Computed values

Nb₂N in P3̄1m, scandium impurity atoms dissolved, chemical potentials bounded by the elemental phases or spontaneous vacancy formation, competing compounds not considered / optB86b-vdW on r2SCAN geometries (remark: the same calculation in r2SCAN missed its lab check) / equilibrium activation energy of diffusion by Nb vacancies, from its most stable site (Nb-rich) 6.24 eV / equilibrium activation energy of diffusion by Nb vacancies, from its most stable site (N-rich) 4.67 eV
NbSi₂ in P6₂22, scandium impurity atoms dissolved, chemical potentials bounded by the elemental phases or spontaneous vacancy formation, competing compounds not considered / RPBE on r2SCAN geometries (remark: the same calculation in r2SCAN missed its lab check; this route is in doubt) / equilibrium activation energy of diffusion by Nb vacancies, from its most stable site (Nb-rich) 8.11 eV / equilibrium activation energy of diffusion by Nb vacancies, from its most stable site (Si-rich) 6.53 eV
NbN in P6̄m2, zirconium impurity atoms dissolved, chemical potentials bounded by the elemental phases or spontaneous vacancy formation, competing compounds not considered / PBEsol on r2SCAN geometries (remark: the same calculation in r2SCAN missed its lab check) / equilibrium activation energy of diffusion by Nb vacancies, from its most stable site (Nb-rich) 6.48 eV / equilibrium activation energy of diffusion by Nb vacancies, from its most stable site (N-rich) 3.82 eV